IrNiCu2 (Cm) was studied in SevenNet-0 (machine-learned potential), where its energy of formation equals 0.07 eV/atom.